RPBE//r²SCAN+rVV10 gives the etch step (*Si)2(*SiH)SiCl + H2O(g) → (*Si)2SiCl(OH) + *SiH2 (H2O breaking the Si-Si dimer bond) on (100) silicon with a 2×1 dimer reconstruction and every dimer atom singly H-terminated (cell area 1.18 nm²) (remark: not checked against measurements) an adsorption energy before reaction (negative if bound) of 0.07 eV and a reaction energy (from the separated reactants to the product) of -0.13 eV.

r²SCAN+rVV10 gives the etch step (*O)3Si(OH) + HBr(g) → (*O)3SiBr + H2O(g) (HBr replacing OH) on amorphous SiO2 with a surface OH concentration of 4.1 × 10¹⁴ cm⁻² (reactant-state bonds at one Si centre: r(Si–O) = 1.59/1.61/1.64/1.65 Å, cell area = 1.45 nm²) (remark: not checked against measurements; one patch of a glass that a learned potential made; one site of one small amorphous model; the surface is metastable, as it has a lower form) an adsorption energy before reaction (negative if bound) of -0.49 eV, a reaction energy (from the separated reactants to the separated products) of 0.62 eV, a reaction energy (from the separated reactants to the adsorbed products, before desorption) of 0.38 eV and a desorption energy of the gaseous product of 0.23 eV.

RPBE//r²SCAN+rVV10 gives the reaction SiH4(g) → SiH3* + H* (dissociative adsorption) at the two atoms of one dimer (bare Si and bare Si) on Si0.5Ge0.5(001)-(2×1), clean surface (2.46 nm² supercell) (remark: not checked against measurements; one random arrangement of the alloy) an adsorption energy before reaction (negative if bound) of 0.11 eV and a reaction energy (from the separated reactants to the product) of -1.59 eV.

HSE06-D3(BJ)//r²SCAN+rVV10 with a ωB97M-V cluster correction predicts that the etch step (*N)SiF3 + HF(g) → *NH + SiF4(g) (HF breaking the last Si-N back bond; once the site has reacted with 2 HF) on (0001) surface of β-Si3N4 terminated by OH (6.0 nm⁻²) and NH (6.0 nm⁻²) (cell area 1.50 nm²) (remark: not checked against measurements; the reference surface relaxed to a lower form; the surface is metastable, as it has a lower form) has an adsorption energy before reaction (negative if bound) of -0.61 eV, a reaction energy (from the separated reactants to the separated products) of -0.70 eV, a reaction energy (from the separated reactants to the adsorbed products, before desorption) of -0.97 eV and a desorption energy of the gaseous product of 0.27 eV.

rev-vdW-DF2//r²SCAN+rVV10 gives the reaction O-Hf(NEtMe)3* + H2O → O-Hf(NEtMe)2(OH)* + HNEtMe (co-reactant's ligand exchange; following O-H* + Hf(NEtMe)4 → O-Hf(NEtMe)3* + HNEtMe; the grafted Hf is bonded to one O and two OH of the surface) on (0001)-oriented α-Al2O3 with a hydroxylated surface, 15.3 bridge-bonded OH per nm² (1.37 nm² supercell) (remark: not checked against measurements) an adsorption energy before reaction (negative if bound) of -0.63 eV, a reaction energy (from the separated reactants to the separated products) of -0.72 eV, a reaction energy (from the separated reactants to the separated products, at the best site found) of -0.80 eV, a reaction energy (from the separated reactants to the adsorbed products, before desorption) of -1.19 eV and a desorption energy of the gaseous product of 0.47 eV.